Simulation summary

Within PBEsol on r²SCAN geometries, the model's 36 Si atoms bonded to four O in the amorphous SiO2 in a stack of amorphous SiO2 between Pt(111) electrodes (remark: atoms' shifts narrowly missed their lab check; one small model of the interface; the stack has a lower, rebuilt form; the shift's zero is unsure by a few tenths of an eV; the frozen core made Si's shifts 12% too large in test molecules) is found to have a mean initial-state ΔEB(Si 2p) relative to the mean EB at 3–5.5 Å from the metal in amorphous SiO2 of -0.01 eV, a Si 2p ΔBE (initial state, min) vs. the a-SiO2 average at 3–5.5 Å from the metal of -0.59 eV and a maximum initial-state contribution to the Si 2p binding-energy shift, measured from the mean line 3 to 5.5 Å into the amorphous SiO2 from the metal of 0.27 eV.